AgGaSeS in Cc, temperature: 300 / PBEsol / phonon thermal conductivity κph in the best heat-conducting direction at room temperature (Boltzmann transport, PBEsol functional): 1.01 W/mK / average lattice thermal conductivity of the isotopically pure crystal at room temperature (BTE, PBEsol): 0.90 W/mK / proportion of heat-carrying phonon scattering caused by 4-phonon interactions at room temperature (Peierls-Boltzmann equation, DFT-PBEsol): 28.0 % / Λ50 (PBEsol phonon BTE, 300 K): 8.2 nm / lattice thermal conductivity along the a axis at room temperature from the Boltzmann transport equation with the PBEsol functional: 0.95 W/mK / lattice thermal conductivity along the b axis at room temperature from the Boltzmann transport equation with PBEsol: 0.82 W/mK
Zr2SnSi3 in Pmmn / r2SCAN / average volume per atom: 19 Å³ per atom
Ta3WSe2S6 in Imm2 / r2SCAN / reflectance contrast between polarisations at 633 nm: 7 points
orthorhombic aluminium molybdate / HSE06 / magnetic moment per atom: 0.0 μB per atom
PbHfS3 in Pnma, temperature: 300, carriers: electrons, doping: 19 / r2SCAN / n-type power factor anisotropy at room temperature (AMSET, best-axis peak over worst-axis value at the same doping): 43.8 / maximum figure of merit zT under electron doping at room temperature using an assumed lattice thermal conductivity: 0.15 / electron deformation potential: 2.2 eV / AMSET input high-frequency relative permittivity: 8.1
YZrFe4 in F-43m / r2SCAN, quasi-harmonic to first order / r²SCAN orientation-averaged coefficient of linear thermal expansion at room temperature: 9.3 10⁻⁶/K / linear thermal expansivity α averaged from 300 K to 1000 K using the r2SCAN meta-GGA: 9.8 10⁻⁶/K / average Grüneisen parameter at room temperature (r2SCAN): 1.32 / isochoric temperature derivative of pressure at room temperature from r2SCAN: 3.26 MPa/K
ZnMnSi2O6 in C2/c / HSE06, on the structure from r2SCAN / electronic contribution to the dielectric constant: 3.04
BiGaTeO6 in P312 / HSE06 / magnetic moment per atom: 0.0 μB per atom